DFT results

CH3N(C)CH* → CH3NC* + CH* on Rh(111); harmonic transition-state theory on optB88-vdW//rev-vdW-DF2 (remark: the same calculation in rev-vdW-DF2 missed its lab check on barriers); 200 °C forward rate constant, log10(k/s⁻¹): 6.9; 300 °C forward rate constant, log10(k/s⁻¹): 8.0; 400 °C forward rate constant, log10(k/s⁻¹): 8.8; log10 of the reverse reaction rate per site in s⁻¹ at unit coverages and 300 °C: -0.9
cyclo[C(CHCH3)CHCHCHCHCH]_ad + O_ad → cyclo[C(CHCH2)CHCHCHCHCH]_ad + OH_ad on the (110) surface of Mo; harmonic transition-state theory on optB88-vdW//rev-vdW-DF2 (remark: the same calculation in rev-vdW-DF2 missed its lab check on barriers); log10 of the forward rate constant in site⁻¹ s⁻¹ at 200 °C and unit coverages: 1.5; log10 of the forward rate constant in site⁻¹ s⁻¹ at 300 °C and unit coverages: 3.5; log10 of the forward rate constant in site⁻¹ s⁻¹ at 400 °C and unit coverages: 5.0; log10 of the reverse reaction rate per site in s⁻¹ at unit coverages and 300 °C: 7.7
surface reaction ZnCl(ads) + H(ads) → Zn(ads) + HCl(ads) on Ru(0001); harmonic transition-state theory on r2SCAN+rVV10//rev-vdW-DF2 (remark: the same calculation in rev-vdW-DF2 missed its lab check on barriers); log10 of the forward rate constant in site⁻¹ s⁻¹ at 200 °C and unit coverages: -5.3; log10 of the forward rate constant in site⁻¹ s⁻¹ at 300 °C and unit coverages: -2.0; log10 of the forward rate constant in site⁻¹ s⁻¹ at 400 °C and unit coverages: 0.4; log10 of the reverse reaction rate per site in s⁻¹ at unit coverages and 300 °C: 11.3
the reaction IrF* → Ir* + F* on Ir(211) precovered with 16.4 B per nm², 1.09 nm² cell; harmonic transition-state theory on r2SCAN+rVV10//rev-vdW-DF2 (remark: the same calculation in rev-vdW-DF2 missed its lab check on clean surfaces' barriers; the saddle has no imaginary mode on a rigid slab; the surface itself rearranges); 200 °C forward rate constant, log10(k/s⁻¹): 3.2; 300 °C forward rate constant, log10(k/s⁻¹): 4.7; 400 °C forward rate constant, log10(k/s⁻¹): 5.8